Simulation summary

[r²SCAN] Ir4 Mg3 Sn1 [Pmmm, No. 47]: width of hyperbolic range = 0.00 eV, mean interband ε2 from 800 to 2500 nm = 15
[r2SCAN+U shifted to the HSE06 gap] LiUIBr4 [C2/m]: refractive index at 589 nm (at 8° from a) = 1.80, refractive index at 589 nm (along b) = 1.83, refractive index at 589 nm (nearly perpendicular to the ab plane) = 1.86
[r²SCAN] Au2 Ca3 Ga1 [P4/mmm, No. 123]: electrons per atom (filled shells, Au 5d) = 9.8, band centre from the Fermi level (filled shells, Au 5d) = -4.64 eV, electrons per atom (filled shells, Ga 4s) = 1.6, band centre from the Fermi level (filled shells, Ga 4s) = -5.69 eV, electrons per atom (filled shells, Ga 4p) = 2.8, band centre from the Fermi level (filled shells, Ga 4p) = -1.30 eV
[r²SCAN] C2 Ge1 S1 Ti4 [P6̄m2, No. 187]: wavelength (dip in reflectance) = 420 nm, reflectance (dip in reflectance) = 39 %
[r2SCAN+rVV10] Au1 Br2 Cl1 Cs4 [P2/m, No. 10]: energy above hull = 61 meV/atom, cohesive energy = 3.03 eV/atom, density = 4.24 g/cm³, formation energy with spin-orbit coupling = -1.617 eV/atom
[r²SCAN] Sc4TiCu5 [P4/mmm]: unscreened plasma energy of free electrons = 4.53 eV, least unscreened plasma energy over polarisations = 3.44 eV, lowest plasmon = 13.22 eV, plasmonic quality −ε1/ε2 at 633 nm = 0.34, sunlight absorbed by an opaque piece = 41 %, daylight through a 10 nm film = 49 %
[r²SCAN] Mn3 Sn2 [R3̄m, No. 166]: states at the Fermi level = 0.67 per eV per atom
[r2SCAN+rVV10] Rb1 Te2 Ti1 [C2/c, No. 15]: energy above hull = 24 meV/atom, cohesive energy = 3.72 eV/atom, density = 4.25 g/cm³, formation energy with spin-orbit coupling = -1.028 eV/atom
[r²SCAN] BaCaMg2Ga2 [P-3m1]: volume = 28.1 Å³/atom
[r2SCAN+rVV10] Sb1 Se6 Ti2 [C2/m, No. 12]: shear modulus = 17.4 GPa, Young's modulus = 44.6 GPa, Poisson ratio = 0.28, density = 5.26 g/cm³, hydrostatic bulk modulus = 27.9 GPa, universal anisotropy index = 5.7
[r2SCAN+rVV10] Eu1 K1 Se4 Si1 [P2₁/m, No. 11]: mean Bader basin volume (K) = 21.4 Å³, mean Bader basin volume (Eu) = 19.5 Å³, mean Bader basin volume (Si) = 8.0 Å³, mean Bader basin volume (Se) = 36.0 Å³
[r2SCAN shifted to the HSE06 gap] KTlBaF6 [P-31c]: refractive index at long wavelengths = 1.47, electronic permittivity = 2.16, refractive index at 589 nm = 1.48, birefringence at long wavelengths = 0.016, birefringence at 589 nm = 0.017, Abbe number = 55
[r²SCAN] Al1 Co1 Pt2 [I4/mmm, No. 139]: reflectance (450 nm) = 54 %, reflectance (550 nm) = 56 %, reflectance (633 nm) = 56 %, reflectance (650 nm) = 55 %
[r²SCAN] Ga5 La2 Zn3 [Ibam, No. 72]: plasma frequency = 4.00 eV, rms Fermi velocity = 7.13 ×10⁵ m/s, resistivity times mean free path = 24.0 ×10⁻¹⁶ Ω m², lowest plasma frequency = 3.35 eV, highest plasma frequency = 4.56 eV, resistivity times mean free path along best axis = 19.8 ×10⁻¹⁶ Ω m²
[r2SCAN+rVV10 shifted to the HSE06 gap] claudetite I (arsenic(III) oxide): refractive index at 589 nm (at 38° from c) = 1.98, refractive index at 589 nm (along b) = 2.06, refractive index at 589 nm (at 12° from a) = 2.08; vs expt.: refractive index = 1.92 (claudetite, at 589 nm, anisotropic crystal)
[r2SCAN+rVV10] TlPb5Cl11 [C2/m]: energy above hull = 97 meV/atom, cohesive energy = 3.24 eV/atom, density = 5.47 g/cm³, formation energy with spin-orbit coupling = -1.241 eV/atom
[r²SCAN] Cl3 N1 Pr4 S3 [P6₃mc, No. 186]: electrons per atom (filled shells, Cl 3p) = 5.5, band centre from the valence band top (filled shells, Cl 3p) = -3.48 eV
[r²SCAN] Hf1 La3 [I4/mmm, No. 139]: nearest neighbours (La–Hf) = 3.53 Å, nearest neighbours (La–La) = 3.53 Å
[r2SCAN+rVV10] F6 Sn2 Zn1 [C2/m, No. 12]: field gradient Vzz (Zn) = 4.80 ×10²¹ V/m², field gradient's asymmetry (Zn) = 0.22, quadrupole coupling size (Zn) = 14.1 MHz, highest NQR line (Zn) = 4.20 MHz, field gradient Vzz (Sn) = -15.3 ×10²¹ V/m², field gradient's asymmetry (Sn) = 0.36
[r²SCAN] Al5 Ir6 Mg1 [Immm, No. 71]: elastic constant (C11) = 426 GPa, elastic constant (C12) = 145 GPa, elastic constant (C13) = 140 GPa, elastic constant (C22) = 419 GPa, elastic constant (C23) = 146 GPa, elastic constant (C33) = 427 GPa
[r²SCAN] Ba5 Sn2 [C2/c, No. 15]: elastic constant (C44) = 11.9 GPa, elastic constant (C55) = 11.2 GPa, elastic constant (C66) = 9.8 GPa, elastic constant (C15) = 3.9 GPa, elastic constant (C25) = 1.5 GPa, elastic constant (C35) = 6.3 GPa
[r²SCAN] Ba2SrIn [P4mm]: energy of formation = -0.30 eV/atom
[r²SCAN] Ce3 N6 Pu1 [P1̄, No. 2]: effective density of valence states at 300 K = 3.2e+20 per cm³, distance to the next valence band of its spin = 0.05 eV, distance to the valence top of the other spin = 0.60 eV
[r²SCAN] Ba3 Ce2 N6 U1 [C2/m, No. 12]: net moment = 0.11 μB/atom
[r²SCAN] Ba2PdZrO6 [Fm-3m]: distance to the next valence band = 0.00 eV
[r2SCAN+rVV10] Br1 I2 K3 [Immm, No. 71]: electron density of states mass = 0.35 m_e, effective density of conduction states at 300 K = 5.2e+18 per cm³, distance to the next conduction band = 1.61 eV, hole mass = 1.8 m_e, hole density of states mass = 2.1 m_e, effective density of valence states at 300 K = 7.8e+19 per cm³
[r²SCAN] Ga6 Rh4 Sr1 [P6̄m2, No. 187]: width of hyperbolic range = 0.00 eV, mean interband ε2 from 800 to 2500 nm = 55
[r²SCAN] B4 Mn2 Mo1 [Immm, No. 71]: bulk modulus = 260 GPa
[r2SCAN+U] Mn3 Ni2 O24 P6 W1 [P1, No. 1]: hole mass (at 17° from [01−1]) = 9.9 m_e, hole mass (at 18° from a) = 18 m_e
[r2SCAN+rVV10] Sb3 Sr1 [C2/m, No. 12]: mean interband ε2 from 800 to 2500 nm = 9.2
[r²SCAN] Ca2 La1 Pt1 [Pnma, No. 62]: nearest neighbours (La–Pt) = 2.82 Å, nearest neighbours (Ca–Pt) = 2.99 Å
[r²SCAN] ordered YIn₀.₇₅Al₀.₂₅ [P4/mmm, No. 123]: width of hyperbolic range = 0.00 eV, mean interband ε2 from 800 to 2500 nm = 30